First-principles data

- tetragonal Pd9Sn2Bi (#123), neutral Sn monovacancy, 24-atom host supercell, chemical potentials taken from the elemental phases: r²SCAN energy of formation 3.09 eV
- rhombohedral Sc4SeS2 (#166), neutral S monovacancy, 28-atom host supercell, chemical potentials taken from the elemental phases: HSE (remark: doubtful: it includes the strain energy of another functional's geometry) energy of formation 4.55 eV
- trigonal InSbCl6 (#149), neutral interstitial O atom, 24-atom host supercell, chemical potentials taken from the elemental phases: HSE06+D3(BJ) (remark: doubtful: it includes the strain energy of another functional's geometry) energy of formation 0.60 eV
- trigonal Ba3Sc2BiO9 (#164), neutral Ba monovacancy (site 2 of 2), 30-atom host supercell, chemical potentials taken from the elemental phases: optB88-vdW (remark: doubtful: it includes the strain energy of another functional's geometry) energy of formation 10.04 eV
- rhombohedral Zr2Ni3Sn2 (#160), neutral Sn monovacancy (7-fold site), 28-atom host supercell, chemical potentials taken from the elemental phases: PET-OMAD-S (machine-learned potential) energy of formation 2.59 eV
- tetragonal Ba2ZnGa4Ge3 (#115), neutral Zn on the Ge site (4-fold site), 30-atom host supercell, chemical potentials taken from the elemental phases: HSE (remark: doubtful: it includes the strain energy of another functional's geometry) energy of formation -0.16 eV
- tetragonal ScInN2 (#115), neutral In on the Sc site, 32-atom host supercell, chemical potentials taken from the elemental phases: SevenNet-0 (machine-learned potential) energy of formation 3.60 eV
- tetragonal HfZrCN (#119), neutral N monovacancy, 32-atom host supercell, chemical potentials taken from the elemental phases: r²SCAN energy of formation 3.93 eV
- EuPtSi (P213), neutral Pt vacancy, 24-atom cell, from the pure elements: GGA-PBEsol energy of formation 2.75 eV
- Ti3CuZn2 (P4/mmm), neutral H interstitial, 24-atom cell, from the pure elements: HSE (remark: doubtful: it includes the strain energy of another functional's geometry) energy of formation -0.60 eV
- tetragonal TaNbW6 (#123), neutral Nb monovacancy, 32-atom host supercell, chemical potentials taken from the elemental phases: HSE (remark: doubtful: it includes the strain energy of another functional's geometry) energy of formation 5.01 eV
- orthorhombic In2Ga2As3Sb (#25), neutral Ga monovacancy (next to 4 As), 32-atom host supercell, chemical potentials taken from the elemental phases: AM05 (remark: doubtful: it includes the strain energy of another functional's geometry) energy of formation 2.51 eV
- In3Ga3Se5Te (P3m1), neutral In-on-Ga antisite (site 2 of 3), 48-atom cell, from the pure elements: PET-OMAD-S+D3(BJ) (machine-learned potential) energy of formation 0.13 eV
- tetragonal Sr3Fe2O4Cl2 (#139), neutral interstitial H atom, 33-atom host supercell, chemical potentials taken from the elemental phases: GGA-PBEsol energy of formation 1.25 eV
- tetragonal Sc3As2Te (#139), neutral native Sc interstitial, 30-atom host supercell, chemical potentials taken from the elemental phases: BEEF-vdW (remark: doubtful: it includes the strain energy of another functional's geometry) energy of formation 3.43 eV
- triclinic Pb2AuI7 (#2), neutral I monovacancy (site 4 of 4), 30-atom host supercell, chemical potentials taken from the elemental phases: r²SCAN energy of formation 1.36 eV
- In4Ga2Se5S (P3m1), neutral S-on-Se antisite (site 2 of 5), 36-atom cell, from the pure elements: r2SCAN+D4+SOC energy of formation -0.24 eV
- triclinic Sn3Ge3Se5Te (#1), neutral Te on the Sn site (next to 5 Se and 1 Te), 36-atom host supercell, chemical potentials taken from the elemental phases: MS0 (remark: doubtful: it includes the strain energy of another functional's geometry) energy of formation 1.41 eV
- monoclinic InGa3Al4As8 (#5), neutral Al on the Ga site (site 1 of 2), 32-atom host supercell, chemical potentials taken from the elemental phases: GGA-PBEsol energy of formation -0.27 eV
- trigonal LaPdTl (#157), neutral interstitial N atom, 27-atom host supercell, chemical potentials taken from the elemental phases: PET-OMat-S (machine-learned potential) energy of formation -0.70 eV
- trigonal RbGeO6I (#149), neutral native Rb interstitial, 27-atom host supercell, chemical potentials taken from the elemental phases: AM05 (remark: doubtful: it includes the strain energy of another functional's geometry) energy of formation -0.72 eV
- triclinic HfNb5C4 (#2), neutral native Nb interstitial, 30-atom host supercell, chemical potentials taken from the elemental phases: r2SCAN-L (remark: doubtful: it includes the strain energy of another functional's geometry) energy of formation 5.18 eV
- orthorhombic gallium(III) selenide, neutral native Se interstitial, selenium-rich, 45 atoms/cell: r2SCAN+D3(BJ)-ATM (remark: doubtful: it includes the strain energy of another functional's geometry) energy of formation 1.49 eV
- monoclinic Ga6AlBAs8 (#6), neutral As on the Al site, 64-atom host supercell, chemical potentials taken from the elemental phases: HSE (remark: doubtful: it includes the strain energy of another functional's geometry) energy of formation 3.20 eV
- tetragonal CuIn2AsTe2 (#119), neutral Cu on the In site, 30-atom host supercell, chemical potentials taken from the elemental phases: PBEsol+D3(BJ) (remark: doubtful: it includes the strain energy of another functional's geometry) energy of formation 1.72 eV
- monoclinic Ba4As2ClI (#10), neutral native As interstitial, 32-atom host supercell, chemical potentials taken from the elemental phases: MACE-MPA-0 (machine-learned potential) energy of formation 0.55 eV
- triclinic Au6Cu3Ga2 (#2), neutral Au on the Ga site, 33-atom host supercell, chemical potentials taken from the elemental phases: DFT-LDA (remark: doubtful: it includes the strain energy of another functional's geometry) energy of formation 0.56 eV
- monoclinic In3GaSeS3 (#6), neutral In monovacancy (next to 1 In, 2 S and 1 Se), 32-atom host supercell, chemical potentials taken from the elemental phases: GGA-PBEsol (remark: doubtful: it relaxed to a cell whose proportions differ from the given one's by over 8%) energy of formation 3.44 eV
- SrIr2Si2 (I4/mmm), neutral Ir vacancy, 25-atom cell, from the pure elements: PET-OMat-S (machine-learned potential) energy of formation 2.39 eV
- hexagonal YPd6Ga4 (#187), neutral Ga monovacancy (9-fold site), 33-atom host supercell, chemical potentials taken from the elemental phases: AM05 (remark: doubtful: it includes the strain energy of another functional's geometry) energy of formation 2.57 eV
- trigonal TaMoS3Se (#156), neutral Mo monovacancy (next to 3 S and 3 Se), 36-atom host supercell, chemical potentials taken from the elemental phases: rev-vdW-DF2 (remark: doubtful: it includes the strain energy of another functional's geometry) energy of formation 5.52 eV
- orthorhombic Ni3CuAl4 (#47), neutral Al monovacancy (next to 4 Cu and 4 Ni), 32-atom host supercell, chemical potentials taken from the elemental phases: r2SCAN+rVV10 energy of formation 1.97 eV